DFT results

cubic WMnFeAl [F-43m, #216], (110) face, thickness t = 6.2 Å / SOGGA (remark: doubtful: it includes the strain energy of another functional's geometry) / surface energy 3.2 J/m²
TiMnSb [P63/mmc], (11-20) surface, 6.7 Å film / GGA-PBEsol (remark: doubtful) / mean distance to the nearest neighbour 2.691 Å / distance between the film's outermost nuclei 5.013 Å / shortest distance between two atoms 2.631 Å
monoclinic Na2Li2IrO4 [C2/m, #12], neutral O vacancy (3-fold site), relative to the pure elements, supercell of 27 atoms / MACE-MPA-0 (machine-learned potential) / defect formation energy 3.6 eV
MgZr4Se8 [C2/m] / GGA-PBEsol / density of states within about 0.4 eV of the Fermi level 0.372 states/eV per atom